Simulation summary

Q: What does r²SCAN give for a dilute Sn solute in ZrCu4Ag [F-43m] (remark: it replaces Ag; with a chemical potential of -0.14 eV for the replaced atom)?
A: The solution energy referenced to the solute's elemental chemical potential is -0.39 eV.

Task: estimate the HSE result for Ge migration by the interstitial mechanism in WSe2 [P63/mmc] (bulk 2H, charge 0, unpaired electrons: 2) (remark: r2SCAN's barrier changed by -0.14 eV from the smaller supercell to the larger, so it may not be converged in the cell's size; If the spin changes on the way, to 0 unpaired electrons, the barrier in r2SCAN could be as low as 0.63 eV; If the spin changes on the way, to 0 unpaired electrons, the barrier in HSE06 could be as low as 0.56 eV).
Answer: migration barrier within the (0 0 1) plane 0.74 eV

Task: estimate the r²SCAN result for the (0001) surface of Ag6MnF12 [R-3] (ending in 3 F over 3 F and 3 Ag).
Answer: on-site magnetic moment μ of the outermost Mn atoms 2.46 Bohr magnetons

Q: What does HSE give for migration of the lanthanum interstitial in SnO [P4/nmm] (tetragonal, charge state +3) (remark: In r2SCAN a form with the displaced host atom further from the guest, or the host further rearranged, lies up to 0.3 eV below the lowest compact form)?
A: The migration barrier within the (0 0 1) plane is 1.54 eV.

Task: estimate the r2SCAN with HSE06 band edges result for hydrogen in an interstitial position in GaPSeS3 [P1] (remark: further charges may be stable).
Answer: ZPL energy for hole capture by the -1 charge state 1.74 eV, E_rel (h⁺ capture at q = -1) 0.83 eV, emission maximum assuming radiative hole capture by a center of charge -1 0.91 eV and photoluminescence linewidth at 300 K for recombination of a valence-band hole with the defect in charge state -1 0.53 eV

Task: estimate the r²SCAN result for C on O's site next to Sn on Hf's site in monoclinic HfO2 [P21/c] (remark: the host may rearrange around C_O–Sn_Hf(+6); C_O–Sn_Hf(+6) may not be converged).
Answer: (6+/4+) thermodynamic transition level above the valence band edge 0.75 eV

Task: estimate the r2SCAN+rVV10 result for the (0001) surface of Sb4Te3 [R-3m] (ending in Te over Sb, Te, Sb, Te and Sb).
Answer: perpendicular relaxation of the outermost tellurium atoms away from the slab's central plane 0.00 Å

Task: estimate the r2SCAN+U result for a random solid solution of ZnxMn1−xV2O4 (x = 0.75) [I41/a].
Answer: mean nearest-neighbor Zn–O bond distance 1.97 Å and mean nearest-neighbor Mn–O bond distance 2.02 Å

Q: What does r²SCAN give for a (130)-oriented surface of SrLuCuSe3 [Cmcm] (Cu termination above SrSe, from the bulk band edges)?
A: The ionisation energy is 4.1 eV.

Task: estimate the r²SCAN result for a (001)-oriented surface of orthorhombic Co2P (Co termination above P).
Answer: γ_avg 2.00 J/m² and tensile surface stress averaged over both faces and all in-plane directions 1.8 N/m

Q: What does r2SCAN+rVV10 with HSE06 band edges give for Er on Sb's site in orthorhombic Sb2Se3 [Pnma] (site 4c at 0.03 0.25 0.17) (remark: 4f levels left out)?
A: The (2+/0) thermodynamic transition level above the valence band edge is 0.25 eV, the (2+/0) thermodynamic transition level below the conduction band edge is 1.16 eV and the (0/2−) thermodynamic transition level below the conduction band edge is 0.16 eV.

Task: estimate the r2SCAN+rVV10 with HSE06 band edges result for a lithium-for-magnesium substitution in ordered Mg0.2Cd0.8Se [I-4].
Answer: acceptor ionization energy (0/−) 0.29 eV and (0/−) thermodynamic transition level below the conduction band edge 1.65 eV

Q: What does r2SCAN+rVV10 with HSE06 band edges give for interstitial praseodymium in CsPrS2 [R-3m] (remark: 4f levels left out)?
A: The (3+/2+) thermodynamic transition level above the valence band edge is 2.11 eV, the (3+/2+) thermodynamic transition level below the conduction band edge is 0.90 eV, the (2+/+) thermodynamic transition level above the valence band edge is 2.49 eV, the (2+/+) thermodynamic transition level below the conduction band edge is 0.52 eV, the (+/0) thermodynamic transition level above the valence band edge is 2.75 eV and the donor ionization energy (+/0) is 0.26 eV.

Q: What does r2SCAN with HSE06 band edges give for a missing sulfur atom in CaCu2S2 [P-3m1]?
A: The photoluminescence linewidth at 300 K for recombination of a valence-band hole with the defect in charge state -1 is 0.47 eV.

Task: estimate the HSE result for a tungsten-on-yttrium antisite defect in Y2WO6 [P212121] (at (0.02, 0.1, 0.47), Wyckoff 4a).
Answer: (2−/3−) thermodynamic transition level above the valence band edge 4.53 eV and (2−/3−) thermodynamic transition level below the conduction band edge 0.45 eV

Q: What does r²SCAN give for the (11-20) surface of KIrF6 [R-3] (ending in F over F, F and KIr)?
A: The perpendicular relaxation of the outermost fluorine atoms away from the slab's central plane is 0.10 Å.

Task: estimate the HSE result for a (100)-oriented surface of AgIn2AsTe2 [I-4m2] (AgIn2AsTe2 termination above AgIn2AsTe2, from the bulk band edges).
Answer: ionisation energy 5.2 eV

Q: What does r2SCAN+rVV10 with HSE06 band edges give for In on Sn's site in HfSnS3 [Pnma]?
A: The number of unpaired electrons in the +1 charge state is 0.00, the number of unpaired electrons in the 0 charge state is 1 and the number of unpaired electrons in the -1 charge state is 0.00.

Q: What does HSE give for a (010)-oriented surface of ScVPt2Sn2 [Pmn21] (VPtSn termination above Pt, from the bulk band edges)?
A: The electron affinity is 4.3 eV.

Q: What does r²SCAN give for the (110) surface of HfGe2O6 [C2/c] (ending in GeO2 over O)?
A: The perpendicular relaxation of the outermost germanium atoms away from the slab's central plane is 0.01 Å.

Q: What does r2SCAN+rVV10 with HSE06 band edges give for a silicon-on-germanium antisite defect in GeSiS3 [P21/c] (remark: further charges may be stable)?
A: The (+/0) thermodynamic transition level above the valence band edge is 0.85 eV, the donor ionization energy (+/0) is 2.04 eV, the (0/2−) thermodynamic transition level above the valence band edge is 2.54 eV and the (0/2−) thermodynamic transition level below the conduction band edge is 0.35 eV.

Q: What does r2SCAN+rVV10 give for CeS2I2 [P-1]?
A: The monolayer electron affinity is 5.54 eV, the layer thickness between outermost atomic planes is 4.07 Å, the center-to-center distance between adjacent layers in the bulk is 6.88 Å and the d_min (interlayer, atom to atom) is 3.65 Å.

Q: What does r2SCAN+rVV10 with HSE06 band edges give for a barium-for-potassium substitution in K3AlP2 [P-1] (2i site, fractional coordinates 0.31, 0.76, 0.18, growth regime where this defect forms most readily) (remark: further charges may be stable)?
A: The defect formation energy ΔHD,q (q = +1, EF = EV) is -0.68 eV and the defect formation energy ΔHD,q (q = -1, EF = EV) is 2.23 eV.

Task: estimate the r2SCAN+rVV10 result for SbAtBr2 [C2/m].
Answer: monolayer electron affinity 3.96 eV, layer thickness between outermost atomic planes 3.72 Å, center-to-center distance between adjacent layers in the bulk 6.65 Å and d_min (interlayer, atom to atom) 3.91 Å

Q: What does r²SCAN give for a (103)-oriented surface of CePd2As2 [I4/mmm] (Pd termination above As)?
A: The direction-averaged surface stress (tensile positive) is 1.1 N/m.

Task: estimate the DD-RSH-CAM result for Se vacancy in Ba2P2Se6 [P21/c] (site 4e at 0.33 0.52 0.26).
Answer: (2+/+) thermodynamic transition level above the valence band edge 0.41 eV, (2+/+) thermodynamic transition level below the conduction band edge 3.21 eV, (+/0) thermodynamic transition level above the valence band edge 0.66 eV and donor ionization energy (+/0) 2.96 eV

Q: What does r2SCAN with HSE06 band edges give for interstitial C in 8H-SiC [P63mc]?
A: The ZPL of the conduction-band-to-defect transition (initial charge state +2) is 1.59 eV, the Franck–Condon relaxation energy on electron trapping by the +2 charge state is 0.54 eV, the free-to-bound emission peak (radiative electron capture, initial q = +2) is 1.05 eV and the full width at half maximum of the emission band at 300 K for electron capture at charge +2 is 0.54 eV.

Task: estimate the r²SCAN result for a (100)-oriented surface of Ba2MgB2S6 [C2/m] (S termination above Ba, from the bulk band edges).
Answer: ionisation energy 4.7 eV

Q: What does r²SCAN give for a (101)-oriented surface of VAuAl [P4/nmm] (Au termination above V)?
A: The on-site magnetic moment μ of the outermost V atoms is 2.07 Bohr magnetons.

Task: estimate the r²SCAN result for the (010) surface of Ti3WIr2 [Cmmm] (ending in TiIr over TiW).
Answer: perpendicular relaxation of the outermost titanium atoms away from the slab's central plane 0.06 Å and perpendicular relaxation of the outermost iridium atoms away from the slab's central plane -0.17 Å

Q: What does r2SCAN+rVV10 give for a random alloy of In0.733Y0.267Te [Fm-3m]?
A: The alloy mixing energy E_mix is -53.3 meV/atom, the interaction parameter Ω is -0.545 eV per shared site, the theoretical density is 6.22 g/cm^3 and the relative volume deviation from Vegard's law is 6.8 %.

Task: estimate the HSE result for an aluminum-for-silicon substitution in orthorhombic ZnSiN2 (remark: further charges may be stable).
Answer: full width at half maximum of the emission band at 300 K for electron capture at charge 0 0.52 eV